With hybrid DFT (HSE06), we obtain for Na2ZrMo3O12 (C2/c) a calculated least direct gap of 4.25 eV and a calculated band gap with spin-orbit coupling of 4.18 eV.

With hybrid DFT (HSE06), we obtain for NaTlIn2I4 (P2/m) a calculated least direct gap of 1.96 eV, a calculated band gap with spin-orbit coupling of 1.66 eV and a calculated least direct gap with spin-orbit coupling of 1.73 eV.

With DFT (r2SCAN), we obtain for RbSb2(PO4)(SO4)2 (P-1) a calculated least direct gap of 4.79 eV and a calculated band gap with spin-orbit coupling of 4.65 eV.

Calculations on NiHfCl6 (P-31c) with r2SCAN+U+rVV10 yield a calculated least direct gap of 3.51 eV and a calculated band gap with spin-orbit coupling of 3.50 eV.

With r2SCAN+rVV10, we obtain for AuCOCl (Cmcm) a calculated least direct gap of 3.15 eV and a calculated band gap with spin-orbit coupling of 2.47 eV.

With DFT (r2SCAN), we obtain for La2AuS4 (P21/c) a calculated least direct gap of 2.10 eV and a calculated band gap with spin-orbit coupling of 1.90 eV.

Calculations on Li2Cu2O(SO4)2 (P42) with hybrid DFT (HSE06) yield a calculated least direct gap of 3.61 eV.

With hybrid DFT (HSE06), we obtain for Mg3Sb2 (R-3c) a calculated least direct gap of 0.38 eV, a calculated band gap with spin-orbit coupling of 0.27 eV and a calculated least direct gap with spin-orbit coupling of 0.27 eV. As measured, Mg3Sb2 (α, P-3m1) has a band gap of 0.82 eV (298 K).

Calculations on C9H7FN2O (P212121) with hybrid DFT (HSE06) yield a calculated least direct gap of 4.41 eV and a calculated band gap with spin-orbit coupling of 4.15 eV.

With hybrid DFT (HSE06), we obtain for MgRhF6 (R-3) a calculated least direct gap of 2.32 eV.

Calculations on Cs3Y3ZrSe8 (R-3m) with r2SCAN+rVV10 yield a calculated least direct gap of 1.69 eV.

With hybrid DFT (HSE06), we obtain for Cs2RbRuO4 (C2) a calculated least direct gap of 2.24 eV.

Calculations on LiMg2InTe4 (I-42m) with hybrid DFT (HSE06) yield a calculated least direct gap of 2.68 eV, a calculated band gap with spin-orbit coupling of 2.40 eV and a calculated least direct gap with spin-orbit coupling of 2.40 eV.

With r2SCAN+rVV10, we obtain for Sr3CaBr8 (R-3m) a calculated least direct gap of 4.84 eV.

With hybrid DFT (HSE06), we obtain for LiAuBr4 (P21/c) a calculated least direct gap of 1.97 eV, a calculated band gap with spin-orbit coupling of 1.82 eV and a calculated least direct gap with spin-orbit coupling of 1.93 eV.

Calculations on Y3AlS6 (Cmc21) with hybrid DFT (HSE06) yield a calculated least direct gap of 3.22 eV and a calculated band gap with spin-orbit coupling of 3.21 eV.